Computed values

formula	space group	method	volume [Å³ per atom]
Mo₃S₄SeTe	Cm	LDA	19